Calculated properties

Formula  Space group  System  Theory  Remark  Result
Nb₂Mo₂Ge₃Si₅  No. 38  -  DFT (LDA)  -  near-Fermi-level density of states (DOS, window half-width ≈ 0.4 eV) 0.305 states/eV per atom
CoCu  No. 123  -  optB88-vdW  -  near-Fermi-level density of states (DOS, window half-width ≈ 0.4 eV) 1.053 states/eV per atom; degree of spin polarisation around E_F -67.33 %; largest atomic spin magnetic moment 1.591 μ_B; polarization-averaged intraband plasma energy 6.456 eV; unscreened plasma energy in the basal plane 6.494 eV; c-axis Drude plasma frequency 6.379 eV
HfMoWTiO₈  No. 47  -  AM05+U  -  near-Fermi-level density of states (DOS, window half-width ≈ 0.4 eV) 0.305 states/eV per atom; degree of spin polarisation around E_F 40.50 %; largest atomic spin magnetic moment 2.157 μ_B
HfZr2TiSi4  Pm  neutral Zr vacancy (site 1 of 2), 32-atom cell  DFT-r2SCAN  -  near-Fermi-level density of states (DOS, window half-width ≈ 0.4 eV) 0.400 states/eV per atom
CuS₂  No. 205  -  DFT (LDA)  -  near-Fermi-level density of states (DOS, window half-width ≈ 0.4 eV) 0.492 states/eV per atom
CaIrO3  Cmcm  -  DFT-PBE  -  near-Fermi-level density of states (DOS, window half-width ≈ 0.4 eV) 0.451 states/eV per atom; degree of spin polarisation around E_F -19.58 %; largest atomic spin magnetic moment 0.338 μ_B
Pd2InSb  P4/mmm  -  DFT-PBEsol  -  near-Fermi-level density of states (DOS, window half-width ≈ 0.4 eV) 0.393 states/eV per atom
312 MAX phase Ti₃C₂Ge  -  -  DFT (LDA)  -  near-Fermi-level density of states (DOS, window half-width ≈ 0.4 eV) 0.309 states/eV per atom
MoReS2Te2  Imm2  -  DFT-r2SCAN  -  near-Fermi-level density of states (DOS, window half-width ≈ 0.4 eV) 0.378 states/eV per atom
AgCuAl3  P3m1  neutral Cu-on-Ag antisite, 30-atom cell  DFT-r2SCAN  -  near-Fermi-level density of states (DOS, window half-width ≈ 0.4 eV) 0.262 states/eV per atom
ordered Ge₁.₅Si₁.₅C  No. 156  -  vdW-DF-cx  -  near-Fermi-level density of states (DOS, window half-width ≈ 0.4 eV) 0.137 states/eV per atom
GaAlNAs  No. 25  C substituting for N, 1 in every 8 substituted  DFT-PBE  doubtful: the average over energy may be far from the value at the Fermi level itself, and can even change the other way  near-Fermi-level density of states (DOS, window half-width ≈ 0.4 eV) 0.176 states/eV per atom